Computed values

| Crystal | Symmetry | Functional | Modulus of elasticity in shear [GPa] | Young's modulus [GPa] | measured |
|---|---|---|---|---|---|
| ZnCu2B2O6 | P21/c | r2SCAN+U | 40 | 104 | - |
| InMnCuSe3 | Cm | r2SCAN+rVV10 | 19 | 52 | - |
| CuLi3O3 | P42/mnm | r2SCAN+U | 37 | 98 | - |
| Tc2Ge | I4/mmm | r2SCAN | 101 | 269 | - |
| rock-salt LaSb | - | r2SCAN+rVV10 | 34 | 84 | - |
| Y3Gd5O12 | I212121 | r2SCAN | 61 | 161 | - |
| Na2Ti3O7-type Ti3Li2O7 | - | r2SCAN+rVV10 | 59 | 149 | - |
| HgAg2GeS4 | I-42m | r2SCAN+rVV10 | 14 | 40 | - |
| Ti8C5 | R-3m | PBEsol | 123 | 301 | - |
| AgSb2F12 | P-1 | r2SCAN | 8 | 21 | - |
| HgTl5Te2 | Pbam | r2SCAN | 10 | 26 | - |
| GdCrO3 | Pnma | r2SCAN+U | 102 | 262 | - |
| Hg3HfS2Cl6 | P21/c | r2SCAN+rVV10 | 12 | 31 | - |
| Ni7SbAs2 | I4/mmm | r2SCAN | 34 | 96 | - |
| CdY6Si2 | Immm | r2SCAN | 41 | 101 | - |
| Sn4Ac2Ca3 | P21/c | r2SCAN | 32 | 77 | - |
| CoNi4H | R-3m | r2SCAN | 95 | 250 | - |
| Cd3TeSe2 | Cc | r2SCAN+rVV10 | 14 | 39 | - |
| BiAsTe3 | P21/m | r2SCAN+rVV10 | 14 | 37 | - |
| IrTl3Cl6 | P21/c | r2SCAN+rVV10 | 7 | 19 | - |
| scheelite-type MoPbO4 | - | r2SCAN+rVV10 | 28 | 75 | shear modulus 24.45 GPa (298 K, Hill average from single-crystal elastic constants, ultrasonic pulse), Young's modulus 66 GPa |
| VTaO4 | I41md | r2SCAN+U | 105 | 274 | - |
| Al3Ru | P42/mnm | r2SCAN | 73 | 183 | - |
| Pd5Fe2 | C2/c | r2SCAN | 50 | 138 | - |